The reaction Si-O-H* + SiCl4 → Si-O-SiCl3* + HCl (next cycle's ligand exchange; following O-H* + SiCl4 → O-SiCl3* + HCl and then O-SiCl3* + H2O → O-SiCl2(OH)* + HCl and then O-SiCl2(OH)* + H2O → O-SiCl(OH)2* + HCl and then O-SiCl(OH)2* + H2O → O-Si(OH)3* + HCl; the grafted Si is bonded to one O of the surface) on α-cristobalite SiO₂(101) surface with 4.9 single silanol groups/nm² (1.63 nm² surface cell) was studied in RPBE//r2SCAN+rVV10 (remark: not checked against measurements), where its adsorption energy before reaction (negative if bound) equals 0.28 eV, its reaction energy (from the separated reactants to the separated products) equals 0.13 eV, its reaction energy (from the separated reactants to the separated products, at the best site found) equals 0.06 eV, its reaction energy (from the separated reactants to the adsorbed products, before desorption) equals 0.12 eV and its desorption energy of the gaseous product equals 0.00 eV.
Within ωB97M-V//r2SCAN+rVV10, the reaction H(g) + NH2* → NH* + H2(g) (abstraction by a radical) at a surface C atom at a step's edge on otherwise H-covered 4H-SiC(0001) with bilayer steps (a neighbouring C bears H, 2.62 nm² cell) (remark: not checked against measurements) is found to have an adsorption energy before reaction (negative if bound) of 0.03 eV, a reaction energy (from the separated reactants to the adsorbed products, before desorption) of -0.58 eV and a desorption energy of the gaseous product of 0.08 eV.
Within r2SCAN+rVV10, the etch step (*Si)2SiBr2 + HBr(g) → (*Si)SiBr3 + *SiH (HBr breaking the Si-Si back bond; once the site has reacted with 1 Br2) on Si(100)-(2×1), with one Br on each dimer atom (1.18 nm² cell) (remark: not checked against measurements; includes the strain of a crowded layer; one ligand starts as a bridge to another atom) is found to have an adsorption energy before reaction (negative if bound) of -0.21 eV.
Within r2SCAN+rVV10, the reaction N-H* + B(NMe2)3 → N-B(NMe2)2* + HNMe2 (first ligand exchange) on (0001)-oriented beta-Si₃N₄ with surface concentrations of 6.0 NH₂/nm2 and 6.0 NH/nm2 (1.50 nm² surface cell) (remark: not checked against measurements) is found to have an adsorption energy before reaction (negative if bound) of -0.80 eV, a reaction energy (from the separated reactants to the separated products) of -0.05 eV, a reaction energy (from the separated reactants to the adsorbed products, before desorption) of -0.42 eV and a desorption energy of the gaseous product of 0.37 eV.
Within r2SCAN+rVV10, the etch step Cl(g) → Cl (on its neighbour Si), with the surface's Ge-Si parted (the first reaction of Cl• near the Ge-Si dimer bond of (*Si)2(*SiCl)GeCl) on Si₀.₅Ge₀.₅(100)-(2×1) slab with every dimer atom bonded to a single Cl (near the site: one Si atom starts bonded to Cl at 2.04, Ge at 2.38, Ge at 2.39, Ge at 2.46 Å, 1.22 nm² cell) (remark: not checked against measurements; one random arrangement of the alloy; without the halogen atom's spin-orbit coupling) is found to have an adsorption energy before reaction (negative if bound) of -0.25 eV.
The etch step *GaCl + HCl(g) → *GaCl-Cl + H (on 1 P), where Cl is shared with Ga (HCl splitting its H-Cl bond; once the site has reacted with 1 HCl) on bare (110) facet of GaP (surface unit cell of 1.25 nm²) was studied in rev-vdW-DF2//r2SCAN+rVV10 (remark: not checked against measurements), where its adsorption energy before reaction (negative if bound) equals -0.67 eV and its reaction energy (from the separated reactants to the product) equals -0.53 eV.
Within RPBE//r2SCAN+rVV10, the reaction In(CH3)3(g) → In(CH3)2* + CH3* (dissociative adsorption) at two bonded surface atoms (bare Ge and bare Ge) on otherwise H-passivated Ge(110) surface (surface cell area 1.36 nm²) (remark: not checked against measurements) is found to have an adsorption energy before reaction (negative if bound) of 0.14 eV and a reaction energy (from the separated reactants to the product) of -1.19 eV.
Within rev-vdW-DF2//r2SCAN+rVV10, the reaction MoOCl4 → MoOCl3* + Cl* (dissociative adsorption) on clean platinum (111) surface (surface cell area 1.07 nm²) (remark: not checked against measurements; its electronic state is in doubt) is found to have an adsorption energy before reaction (negative if bound) of -1.79 eV.
Within r2SCAN+rVV10, the etch step CH3F(g) → CH3 (on 1 O) + F (on 2 Zr) (CH3F breaking its C-F bond) on pristine (001) facet of monoclinic-phase ZrO₂ (1.07 nm² supercell) (remark: not checked against measurements; the surface is metastable, as it has a lower form) is found to have an adsorption energy before reaction (negative if bound) of -0.90 eV and a reaction energy (from the separated reactants to the product) of -2.72 eV.
Within r2SCAN+rVV10, the reaction O-H* + Si2Cl6 → O-Si(SiCl3)Cl2* + HCl (first ligand exchange; SiCl3 = trichlorosilyl) on hydroxylated MgO(111), with 13.1 bridging OH per nm² (0.91 nm² surface cell) (remark: not checked against measurements; includes a rearrangement of the surface; that state lies past the path's highest saddle) is found to have an adsorption energy before reaction (negative if bound) of -1.13 eV.
The etch step *Al + *OH + HF(g) → *Al-F + H2O(g) (HF turning OH into H2O) on amorphous Al₂O₃ surface with 7.2 OH nm⁻² (surface unit cell of 1.11 nm²) was studied in r2SCAN+rVV10 (remark: not checked against measurements; one patch of a glass that a learned potential made; other bonds change too; the surface is metastable, as it has a lower form), where its adsorption energy before reaction (negative if bound) equals -0.99 eV, its reaction energy (from the separated reactants to the separated products) equals -0.03 eV and its reaction energy (from the separated reactants to the adsorbed products, before desorption) equals -0.86 eV.
The reaction Ga(CH3)3(g) → Ga(CH3)2* + CH3* (dissociative adsorption; Ga(CH3)2 goes to the N atom and CH3 to the B atom) at two bonded surface atoms (bare B and bare N) on clean GaN(10-10) (1.32 nm² cell) was studied in r2SCAN+rVV10 (remark: not checked against measurements), where its adsorption energy before reaction (negative if bound) equals -1.46 eV and its reaction energy (from the separated reactants to the product) equals -1.21 eV.